Ni2RuPt in I-4m2 by DFT-r2SCAN -> calculated band gap 0.00 eV
RaCoCm2S5 in I4/mcm by DFT-HSE06 -> calculated band gap 1.93 eV
hexagonal-diamond Ge in P63/mmc by GW (G0W0@HSE06) -> calculated band gap 0.59 eV
C17H14Cu2I2NP in P-1 by DFT-HSE06 -> calculated band gap 2.76 eV
CaYCuS3 in P21/m by DFT-r2SCAN -> calculated band gap 0.86 eV
Na2CuAuF8 in P-1 by DFT-HSE06 -> calculated band gap 3.39 eV
CsAs2S4 in P-1 by DFT-HSE06 -> calculated band gap 2.57 eV
AlAsBr6 in C2/m by DFT-HSE06 -> calculated band gap 3.42 eV
CoRh2GeO6 in R3 by DFT-HSE06 -> calculated band gap 3.01 eV
Li4Sm3YSe8 in R-3m by DFT-HSE06 (remark: 4f levels left out) -> calculated band gap 2.22 eV
FeGa2GeO6 in C2/c by DFT-HSE06 -> calculated band gap 1.37 eV
Cs2La2PaSe6 in C2/m by DFT-HSE06 -> calculated band gap 2.17 eV